Calculated properties

Ag<sub>2</sub>HgSnS<sub>2</sub>Se<sub>2</sub> (C2, monoclinic)
functional: rev-vdW-DF2
volume per atom: 26.4 Å^3/atom

KNa<sub>2</sub>Au<sub>3</sub>As<sub>2</sub> (R-3m, rhombohedral)
functional: r²SCAN
volume per atom: 24.1 Å^3/atom

NaCu3Se2 (P-3m1)
functional: r²SCAN
volume per atom: 22.5 Å^3/atom

Mg2ScSn (P4/mmm), at 6 GPa
functional: LDA
volume per atom: 18.8 Å^3/atom